First-principles data

r2SCAN with a full core hole gives an O atom (neighbours Ga at 1.90 Å (which has 4 O), Ga at 1.93 Å (4 O), Ga at 1.98 Å (4 O); 3.88 Å from the defect) at an O vacancy (charge +2; the missing O was bonded to 3 Ga; nearest metals Ga at 2.0 Å, Ga at 2.1 Å, Ga at 2.5 Å, In at 3.0 Å and Ga at 3.3 Å) in amorphous indium gallium oxide with an atomic In:Ga ratio of 1:5 (remark: such values missed their lab check; a learned potential made the glass) a change in oxygen K-edge X-ray absorption onset energy from that of the same atom without the defect of 0.14 eV and an O K-edge XANES centroid shift (same atom, with defect minus without) of -0.17 eV.
r2SCAN with a full core hole gives an O atom (neighbours Ga at 1.83 Å (which has 4 O), Ga at 1.85 Å (4 O), In at 2.24 Å (5 O); 2.34 Å from the defect) at an O vacancy (charge +2; the missing O was bonded to 2 Ga and 1 Zn; nearest metals Ga at 2.1 Å, Ga at 2.4 Å, Ga at 2.8 Å, Ga at 3.0 Å and Zn at 3.2 Å) in amorphous In-Ga-Zn oxide (In:Ga:Zn = 1:4:1) (remark: such values missed their lab check; a learned potential made the glass) a change in oxygen K-edge X-ray absorption onset energy from that of the same atom without the defect of 0.34 eV and an O K-edge XANES centroid shift (same atom, with defect minus without) of -0.29 eV.
LAK with a full core hole on r2SCAN geometries predicts that an O atom (of a hydroxyl; neighbours In at 2.20 Å (which has 4 O), In at 2.25 Å (5 O), In at 2.34 Å (6 O); H at 0.972 Å; 0.97 Å from the defect) at interstitial H (charge +1; as a hydroxyl; nearest metals In at 2.5 Å, In at 2.6 Å, In at 2.7 Å, Zn at 2.9 Å and Ga at 3.2 Å) in underdense amorphous InGaZnO$_4$ of density 4.75 g/cm³ (remark: such values missed their lab check; a learned potential made the glass) has a change in oxygen K-edge X-ray absorption onset energy from that of the same atom without the defect of 2.30 eV and an O K-edge XANES centroid shift (same atom, with defect minus without) of 0.80 eV.